DFT results

When ZrTi6C2N5 (space group Cm) (-3% uniaxial strain along [010], other dimensions held) is calculated with GGA-PBEsol, the calculated band gap is 0.0 eV.
When In3Ga3PAs5 (space group R3) (+0.5% uniaxial strain along [0001]) is calculated with HSE, the calculated band gap is 0.5 eV.
We ran HSE on hexagonal Sn4N2TeSe (space group P-6m2, no. 187) and found that its calculated band gap is 0.0 eV.
When monoclinic CaSrRb2AsP (space group Pm, no. 6) (+3% uniaxial strain parallel to [100]) is calculated with TM, the calculated band gap is 1.2 eV.